- amorphous Ru$_{37}$Ta$_{37}$N$_{26}$ with one Ta atom replaced by Sb, arithmetic mean over sites: PBEsol on r²SCAN geometries (remark: not checked against measurements; a learned potential made the glass; only 2 sites gave a value) substitution energy (against bulk Sb and bulk Ta) 2.50 eV
- substitutional H at the Co site 0.1 Å below the Co/Si-terminated CoSi(100) surface, H at the side of the vacancy, vacancy formation included: BEEF-vdW on rescaled rev-vdW-DF2 geometries (remark: the same calculation in rev-vdW-DF2 missed its lab check on pure metals; the clean slab may be magnetic) substitution energy (H taken from gaseous ½ H2, Co returned to ferromagnetic solid Co) 0.62 eV